{"compound": "hexagonal gallium nitride", "system": "Si replacing Ga neighboring Mn replacing Ga, charge +1, Cs symmetry, local vibrational mode: the 2nd highest of 8", "method": "r²SCAN", "remark": "may lie within the host's longitudinal optical band", "isotope shift of the harmonic wavenumber (³⁰Si in place of ²⁸Si at the defect's Si) [cm-1]": -6.4}